First-principles data

clean NiSi(010) slab (Miller indices referred to the Pnma cell with b shortest), surface Ni atom (bonded to 4 Si, and to C of the adsorbate; 0.2 Å above the adsorbate-free surface's top heavy atom) beside intact adsorbed Cr(CO)6, coverage = 0.89/nm2 by PBEsol ΔSCF on r²SCAN+rVV10 geometries (remark: its lab check passed, but had no case like this; the thin slab distorts; the surface is metastable, as it has a lower form; at best metastable, as a reacted form is lower) => XPS chemical shift of Ni 2p3/2 from the substrate component -0.70 eV
(101)-oriented alpha-cristobalite SiO2 with 4.9 Q3 Si-OH surface sites per nm², band of the umbrella of CH3 bonded to Si (3 modes per cell) at the reacting site before the step O-SiMe3* + SiCl4 → O-SiCl3* + SiMe3Cl (earlier: SiMe3(NMe2) binds at O-H and loses NMe2 as HNMe2), computational cell 1.6 nm² in area by PBEsol (remark: not checked against measurements) => per-cell infrared absorption intensity for light polarized normal to the surface 20 km/mol
amorphous In-Ga mixed oxide with a molar In-to-Ga ratio of 3:1, O atom (bonded to 3 In and 1 Ga; 3.08 Å from the defect) at interstitial H (charge -1; as H on metal; nearest metals In at 1.8 Å, In at 2.3 Å, Ga at 2.4 Å, Ga at 2.6 Å and Ga at 2.9 Å) by r2SCAN (remark: not checked against measurements; a learned potential made the glass; it may ionize in a larger cell; usually not the lowest form at this charge; without the cell's charged background, about 0.2 eV higher per unit of positive charge; with the core hole its sign may differ) => O 1s binding energy shift in the initial-state approximation, relative to the O mean in the pristine film -0.35 eV, O 1s BE shift (initial state only, same atom, defective minus pristine) 0.04 eV
a-InGaZnO (In:Ga:Zn = 2:1:3), O atom (bonded to 2 In, 1 Ga and 1 Zn; to 2 In and 1 Zn without the defect; 2.85 Å from the defect) at interstitial H (charge +1; as a hydroxyl; nearest metals Zn at 2.4 Å, Zn at 2.5 Å, In at 2.5 Å, Ga at 2.7 Å and In at 2.7 Å) by r2SCAN (remark: not checked against measurements; a learned potential made the glass; includes a lasting rearrangement of the glass; without the cell's charged background, about 0.2 eV higher per unit of positive charge; with the core hole its sign may differ) => O 1s binding energy shift in the initial-state approximation, relative to the O mean in the pristine film 0.10 eV, O 1s BE shift (initial state only, same atom, defective minus pristine) 0.08 eV
wurtzite AlN (space group P6_3mc, hexagonal), V_N-Be_Al, charge +1, spin 1/2, about Cs symmetry, nucleus: Al with 4 N at 1.88 to 1.91 Å, 3.0 Å from the atom with the most spin, mean of 2 alike by r²SCAN on HSE06 geometries (remark: the isotropic part lacks core polarization) => isotropic component of the aluminum-27 hyperfine interaction 10.9 MHz, b(²⁷Al) = (A∥ − A_iso)/2 0.91 MHz
sigma-9 (114)[1-10] symmetric tilt grain boundary in bcc Mo containing La, A = 0.84 nm² per solute by r2SCAN (remark: only its sign was checked against measurements) => solute-induced change in the work of separation per solute atom in the Rice-Wang model, solute staying where cleavage leaves it (negative = embrittling) -1.92 eV, change in work of separation per area, solute retained at the site exposed by cleavage -0.37 J/m2
clean rutile TiO2(110) slab, ordered monolayer of the carboxylic acid C13H26O2 (R-COOH → RCOO* + H*, R = dodecyl, H* on a surface anion), Γ = 3.49 molecules nm⁻², 2/cell by rev-vdW-DF2 (remark: not checked against measurements; sensitive to the slab's thickness) => energy of reaction per attached molecule starting from the unfunctionalised substrate and the gas (negative if downhill) -2.52 eV, reaction energy per unit area relative to the uncoated surface and gas-phase molecules (negative = favorable) -8.8 eV/nm²
orthorhombic HfO2 (space group Pca2_1, orthorhombic), Zr_Hf-Y_Hf, charge +1, spin 1, about C1 symmetry, nucleus: Y with 7 O at 2.14 to 2.42 Å, part of the defect, 4.63 Å from the atom with the most spin by r²SCAN on HSE06 geometries (remark: the electron may be partly the host's own; the isotropic part lacks core polarization) => isotropic hyperfine constant a of yttrium-89 -0.84 MHz, ⁸⁹Y uniaxial hyperfine constant (A∥ − a_iso)/2 -0.69 MHz
sapphire (Al2O3), Hf_Al-F_O, charge -1, spin 1/2, about C1 symmetry, nucleus: Hf with 5 O at 2.05 to 2.37 Å and 1 F at 2.11 Å, part of the defect and with the most spin by r²SCAN on HSE06 geometries (remark: hardly checked against measurements for such a metal; the orbital term is left out, and may be large; the isotropic part lacks core polarization) => isotropic component of the ¹⁷⁷Hf hyperfine tensor 45.8 MHz, dipolar ¹⁷⁷Hf hyperfine coupling constant T (A∥ = a_iso + 2T) -15.7 MHz
gas-phase abstraction Rh(MeCp)(chd) + OH → Rh(cyclo[CH2CHCHCHCHCH])(MeCp) + H2O, chd: 1,3-cyclohexadiene by ωB97X-D3(BJ) => R_C–H (reacting bond in reactant 1) 1.11 Å, first-reactant Mayer bond order for the C–H bond that undergoes reaction 0.94, Hirshfeld charge q_Rh in reactant 1 0.33 e, Hirshfeld (stockholder) charge on the carbon atom at the site of reaction in the first reactant -0.08 e
the gas-phase abstraction MoH2(EtCp)2 + H → MoH(EtCp)2 + H2 by ωB97X-D3(BJ) => R_Mo–H (reacting bond in reactant 1) 1.67 Å, first-reactant Mayer bond order for the Mo–H bond that undergoes reaction 0.84, Hirshfeld charge q_Mo in reactant 1 0.35 e
homogeneous gas reaction in which InH2F and AlH3 swap ligands to yield InH3 and AlH2F by CCSD(T)//ωB97X-D3(BJ) (remark: not checked against measurements) => heat of reaction ΔH at 298 K -113.2 kJ/mol
the aqueous cleavage of the Ti-O bond of Ti(OH)3-OTi(OH)3 (a cluster model of TiO2) by water, 1 further explicit water, in pure water, hydrolysis by r²SCAN-D4/SMD//B3LYP-D4 (remark: this method missed its lab check; includes the metal's uptake of water; the metal may hold too few waters; forms with a further bridge, which can be much lower, were left out) => ΔG(separated reactants → reactant complex) at 25 °C 1.8 kJ/mol, ΔG‡ (Ti–O cleavage, 25 °C, vs. separated reactants) 38.8 kJ/mol, G(product complex) − G(separated reactants) at 25 °C 30.1 kJ/mol
vacant O site near the boundary between non-crystalline HfO2 and non-crystalline SiO2 (model 2), 1.8 Å into the amorphous HfO2 from interface 1, total charge 0, reaction: among the atoms of the O vacancy + H2, a step that breaks Hf-O, Hf-O, Hf-H, Hf-H, Hf-O and Hf-O and forms Hf-H, Hf-H, Hf-O and Hf-H by r²SCAN + transition-state theory with a kT/h prefactor (remark: one path at one site in one model; a more direct path may be much lower; not checked against measurements) => log10(k_forward [s⁻¹]), ZPE included, at 125 °C 7.3, log10(k_forward [s⁻¹]), ZPE included, at 400 °C 9.8, log10(k_rev/s⁻¹) with zero-point energy correction at 125 °C -2.7, log10(k_rev/s⁻¹) with zero-point energy correction at 400 °C 3.9
gas-phase ion-pair formation e⁻ + Ti(OtBu)4 → Ti(OtBu)3⁺ + OtBu⁻ + e⁻ by PBE0-D3(BJ)//ωB97X-D3(BJ) (remark: not checked against measurements) => thermodynamic threshold (T = 0 K) 8.60 eV
a-InGaZnO (In:Ga:Zn = 2:1:1), O atom (bonded to 3 In and 1 Zn; 3.82 Å from the defect) at an O vacancy (charge 0; the missing O was bonded to 1 In and 2 Ga; nearest metals Ga at 1.1 Å, Ga at 1.7 Å, In at 2.6 Å, In at 3.0 Å and Zn at 3.3 Å) by HSE06 on r²SCAN geometries (remark: such values missed their lab check; a learned potential made the glass; the sign means little, as η is near 1) => ¹⁷O quadrupole coupling constant (C_Q) -2.52 MHz